First-principles data

- interstitial C near the interface of nitrided SiO2 on the polar faces of 4H-SiC, 5.4 Å into the 4H-SiC from interface 2, the C face, (000-1), of 4H-SiC against nitrided SiO2, bonded to 1 C + 2 Si at charge +2, bonded to 4 Si at charge -2: DFT-r2SCAN (remark: one site in one model; shallow levels aren't counted; the defect moves or rebonds away from this site; its depth differs with its charge) lowest-formation-energy charge state with the Fermi level at the valence band edge of 4H-SiC 2 e, stable charge state for E_F at the 4H-SiC conduction band minimum -2 e